## Co$_4$CuNi$_6$Pt$_3$ [P1]
r2SCAN meta-GGA results
density of states within about 0.4 eV of the Fermi level: 0.895 states/eV per atom
spin polarisation near the Fermi level: -68.17 %
largest spin moment on one atom: 2.107 μB
energy of mixing from Co2Pt2Ni3 and Co2Cu2Ni3 in the C2/m structure: 1.376 meV/atom

## GeHgRb$_2$Se$_4$, (001) thin film, ~14 Å thick, indexed on the ordered crystal's axes, outermost Se replaced by Te
r2SCAN meta-GGA results
remark: doubtful: the cells may differ in a second way, such as a distortion that only some of them made, so their differences needn't come from the stated change
ionization potential: 4.69 eV

## Ge$_2$Si [P$\bar{3}$m1], P dopant on a Si site (next to 3 Ge and 1 Si), on 1 of 12 sublattice sites
r2SCAN meta-GGA results
lattice constant a: 3.957 Å
lattice constant c: 19.28 Å
mean distance from the doped site to its 4 nearest neighbours: 2.401 Å
change in volume per atom: -0.076 %

## Y2BiSbO8 [Cmmm]
SevenNet-0 (machine-learned potential) results
volume: 14.4 Å³ per atom

## BiIn$_2$Pd$_8$ [P4/mmm]
r2SCAN meta-GGA results
density of states within about 0.4 eV of the Fermi level: 0.395 states/eV per atom

## anti-bixbyite magnesium nitride, Fe dopant on a Mg site, on 1 of 24 sublattice sites
r2SCAN meta-GGA results
substitution energy: 2.12 eV

## MgAl2O4 spinel [Fd-3m], Zn substituting for Al, 1 in 16
DFT (PBEsol) results
substitution energy: 6.09 eV

## Ag$_3$Al$_2$La [P6/mmm]
DFT (PBEsol) results
density of states within about 0.4 eV of the Fermi level: 0.576 states/eV per atom

## beta-AuTi$_3$, Fe dopant on a Ti site, on 1 of 24 sublattice sites
DFT (PBEsol) results
density of states within about 0.4 eV of the Fermi level: 1.007 states/eV per atom
spin polarisation near the Fermi level: -0.35 %
net spin moment of the cell: 0.443 μB
largest spin moment on one atom: 0.836 μB

## Ga$_4$La$_2$PdRh$_3$ [C222], Ge dopant on a Ga site (site 1 of 3), on 1 of 12 sublattice sites
DFT (PBEsol) results
remark: doubtful: the k-mesh, or the interpolation on it, may be too coarse
lattice constant a: 6.005 Å
lattice constant b: 6.042 Å

## L12-ordered Au$_3$Cu, Na dopant on a Cu site, on 1 of 8 sublattice sites
optPBE-vdW results
density of states within about 0.4 eV of the Fermi level: 0.287 states/eV per atom

## Co$_2$Rh$_9$Zn [P4/mmm]
DFT (PBEsol) results
density of states within about 0.4 eV of the Fermi level: 1.285 states/eV per atom
spin polarisation near the Fermi level: -3.28 %
largest spin moment on one atom: 1.835 μB

## AlCu$_2$Te$_4$Zn [Fmm2]
DFT-LDA results
density of states within about 0.4 eV of the Fermi level: 0.449 states/eV per atom

## Nb$_2$S$_3$Se$_3$Ta$_2$ [Pm]
DFT-LDA results
calculated band gap: 0.00 eV

## WRu2Zn [Fm-3m], (110) surface, 4.3 Å film
vdW-DF3-opt1 results
calculated band gap: 0.00 eV

## PtNi4CuAl4 [Amm2], (010) surface, 3.8 Å film
r2SCAN meta-GGA results
density of states within about 0.2 eV of the Fermi level: 0.623 states/eV per atom

## BaMg$_{11}$Zn [C2/m], neutral missing Ba atom, 52-atom host supercell, chemical potentials taken from the elemental phases
HSE06 hybrid DFT results
remark: doubtful: it includes the strain energy of another functional's geometry
formation energy: 2.75 eV

## B$_2$CoO$_6$Tl [R$\bar{3}$], neutral missing O atom, 30-atom host supercell, chemical potentials taken from the elemental phases
r2SCAN+rVV10 results
remark: doubtful: it includes the strain energy of another functional's geometry
formation energy: 4.25 eV

## SC16 gallium(III) arsenide, Sn dopant on a Ga site, on 1 of 32 sublattice sites
r2SCAN meta-GGA results
remark: doubtful
substitution energy: 0.92 eV

## In$_3$Pd$_2$ [P$\bar{3}$m1], Mn dopant on a Pd site, on 1 of 12 sublattice sites
r2SCAN meta-GGA results
substitution energy: 1.44 eV

## SrMg4 [I4/m], (110) surface, 15.2 Å film
r2SCAN meta-GGA results
density of states within about 0.2 eV of the Fermi level: 0.559 states/eV per atom

## lithium hafnium chloride, two-dimensional (2D) nanosheet
r2SCAN meta-GGA results
calculated widest gap near the Fermi level: 4.772 eV
calculated gap between filled and empty levels: 4.772 eV

## Na$_2$O$_3$U [C2/m], (010)-oriented surface, 15.3-Å-thick slab
r2SCAN meta-GGA results
surface energy: 1.17 J/m²

## TiTa4Nb5 [P4/mmm]
PET-OMat-S (machine-learned potential) results
remark: without LO-TO splitting
highest zone-center phonon frequency: 198 cm⁻¹